Calculated properties

DFT (LDA) gives Ca2Co4Si2GeSb (space group Amm2) a density of states within about 0.4 eV of the Fermi energy of 0.628 states/eV per atom.
DFT (LDA) gives SbAsTe3 (space group C2/m) a density of states within about 0.4 eV of the Fermi energy of 0.177 states/eV per atom.
r²SCAN+D3(BJ) predicts that TiZrGe (space group P4/nmm, tetragonal) has a density of states within about 0.4 eV of the Fermi energy of 0.760 states/eV per atom.
BLYP gives PtV₅ (space group P1̄, triclinic) a density of states within about 0.4 eV of the Fermi energy of 0.929 states/eV per atom.
DFT (LDA) gives Sr3Cu2O5 (space group Immm) a density of states within about 0.4 eV of the Fermi energy of 0.200 states/eV per atom.
DFT-HSE06 gives D1a Ni₄Mo a density of states within about 0.4 eV of the Fermi energy of 0.583 states/eV per atom and a highest phonon frequency at q = 0 for the cell used in the calculation of 277.0 cm^-1.
rVV10 gives Ge₃Bi₂SeTe₅ (space group R3m, rhombohedral) a density of states within about 0.4 eV of the Fermi energy of 0.275 states/eV per atom, a GH of 18.14 GPa, a Young's modulus (Voigt–Reuss–Hill average) of 45.86 GPa, a c11 of 63.87 GPa, a c12 of 22.19 GPa and a c13 of 21.91 GPa.
PBEsol+SOC predicts that Al₂RuMnMg₂ (space group Cmmm, orthorhombic) has a density of states within about 0.4 eV of the Fermi energy of 0.606 states/eV per atom, a maximum local spin moment of 2.699 μB and a magnitude of the largest atomic orbital magnetic moment of 0.028 μB.
DFT-HSE06 gives V4NiPd (space group P2/m) a density of states within about 0.4 eV of the Fermi energy of 0.720 states/eV per atom.
r²SCAN+D3(BJ) gives TiSnS2Se2 (space group P1) a density of states within about 0.4 eV of the Fermi energy of 0.202 states/eV per atom and a highest phonon frequency at q = 0 for the cell used in the calculation of 353.7 cm^-1.
DFT-PBEsol gives CaLaPd2As2 (space group C2/m) a density of states within about 0.4 eV of the Fermi energy of 0.387 states/eV per atom and a highest phonon frequency at q = 0 for the cell used in the calculation of 238.0 cm^-1.
HISS gives Nb3Ru (space group P4/mmm) a density of states within about 0.4 eV of the Fermi energy of 0.432 states/eV per atom.